DFT results

- terbium tantalate (#15): DFT-r2SCAN rms displacement at 298 K (O, a) 0.077 Å, rms displacement at 298 K (O, b) 0.075 Å, rms displacement at 298 K (O, c) 0.078 Å
- ZnInGaS4 (#82): DFT-r2SCAN rms displacement at 298 K (S, c) 0.105 Å, rms displacement at 298 K (S, perpendicular to c) 0.104 Å